CsRbLi2Mg2O4 [Cm] was studied in r2SCAN, where its average distance from Cs to its 20 nearest neighbors equals 3.390 Å and its average distance from Rb to its 20 nearest neighbors equals 3.352 Å.